First-principles data

Crystal; Symmetry; Method; Cell volume per atom [Å³/atom]
CoMnF6 (cobalt manganese fluoride); P-1; r2SCAN+U; 11.9
ZrC2O6; P-1; r2SCAN+rVV10; 12.7